{"formula": "GaLaCa₂N", "sg": "Cmmm", "xc": "DFT-PBEsol", "unit-cell edge length a [Å]": 6.768, "b lattice parameter [Å]": 6.778, "lattice constant c [Å]": 5.023, "mass density [g/cc]": 4.364, "average nearest-neighbor distance [Å]": 2.616, "Ga–neighbour distance averaged over the 12 closest atoms [Å]": 3.442}
{"formula": "ZnPtSr₂", "sg": "P2₁/m", "xc": "SevenNet-0 (machine-learned potential)", "wavenumber of the lowest-lying optical phonon at the Brillouin zone centre (negative if imaginary) [cm⁻¹]": 39.41}
{"formula": "AlCr₄", "case": "(110)-oriented film, ≈9-Å-thick layer, film plane {310} in the underlying cubic frame", "xc": "DFT (LDA)", "density of states within about 0.2 eV of the Fermi energy [states/eV per atom]": 0.737}
{"formula": "Au₈Cr", "sg": "I4/mmm", "case": "(100) surface plane, t_film = 8.6 Å", "xc": "DFT (r2SCAN)", "net spin moment [μB per atom]": 0.48}
{"formula": "AlFe₃V₂", "case": "(101)-oriented film, slab thickness ca. 11 Å, Miller indices {310} in the underlying cubic lattice, Co substitution at the outermost Fe positions", "xc": "DFT-PBEsol", "average nearest-neighbor distance [Å]": 2.341, "out-of-plane distance between the outermost atoms [Å]": 9.697, "nearest-neighbor distance between a substituted site and the rest of the film [Å]": 2.195}
{"formula": "Na2FeGeS4", "sg": "I-4", "case": "neutral Na interstitial, 32-atom cell", "xc": "DFT-PBEsol", "total spin magnetic moment of the cell [μ_B]": 15, "largest on-site spin moment [μ_B]": 2.938}
{"formula": "ScSeS", "sg": "C2/m", "case": "(001) surface plane, t_film = 5.0 Å", "xc": "WC", "E_vac − E_VBM [eV]": 5.24}
{"formula": "Sn₄CuNiCa₂", "sg": "Amm2", "xc": "hybrid DFT (HSE06)", "remark": "doubtful: it includes the strain energy of another functional's geometry", "formation energy [eV atom⁻¹]": -0.43}